Simulation summary

formula  symmetry  functional  result
Ru2AlP  P4/mmm, no. 123  r2SCAN  colour CIELAB (L*) 70; colour CIELAB (a*) 2; colour CIELAB (b*) -10; colour CIELAB (C*) 10
Ta6Mo5Cr  Immm, no. 71  r2SCAN  states at Fermi level with spin-orbit coupling 0.55 per eV per atom
Li2UPuF8  I-4  r²SCAN+U  other spins edge below the valence band top 1.51 eV; other spins edge above the conduction band bottom 1.62 eV
LaPd2GeSi  I4mm  r2SCAN  quadrupole coupling size (Pd) 32.8 MHz; highest NQR line (Pd) 9.84 MHz; field gradient Vzz (Ge) 5.11 ×10²¹ V/m²; field gradient's asymmetry (Ge) 0.00; quadrupole coupling size (Ge) 24.2 MHz; highest NQR line (Ge) 4.03 MHz
PbFe2Cl6  C2/c, no. 15  r²SCAN+U+rVV10  magnetic moment 0.00 μB/atom
YIn2GaS6  C2/c, no. 15  r²SCAN+rVV10  elastic constant (C11) 71.8 GPa; elastic constant (C12) 27.2 GPa; elastic constant (C13) 25.0 GPa; elastic constant (C22) 60.5 GPa; elastic constant (C23) 33.8 GPa; elastic constant (C33) 58.1 GPa
Ba6Rh2Pt  P-31m, no. 162  r2SCAN  bulk modulus 24 GPa
Hf4Ni7Ge6  Im-3m, no. 229  r2SCAN  electrons per atom (filled shells, Hf 5d) 3.2; band centre from the Fermi level (filled shells, Hf 5d) -3.14 eV; electrons per atom (filled shells, Ni 3d) 8.8; band centre from the Fermi level (filled shells, Ni 3d) -2.46 eV; electrons per atom (filled shells, Ge 4s) 1.4; band centre from the Fermi level (filled shells, Ge 4s) -9.65 eV
CaNi2Cu  R3m  r2SCAN  interband ε2 (3 eV) 9.1; interband ε2 (5 eV) 4.0
Cd2SnSiP4  I-4  GW (G₀W₀@r²SCAN)  computed band gap 1.96 eV
SrPt2In2  C2/m, no. 12  r2SCAN  states at Fermi level with spin-orbit coupling 0.39 per eV per atom
ScHf2Ag  Pmma, no. 51  r2SCAN  formation energy -0.09 eV/atom